Computed values

HSE predicts that a substitutional S impurity at the C site in 4H-SiC (substitutional site 2b, coordination number 4 with Si ligands, mean bond length at the site 1.88 Å) (remark: this charge state isn't settled) has a minimum S–Si interatomic distance in charge state 0 of 2.16 Å and a displacement of S from the lattice site in charge state 0 of 0.07 Å.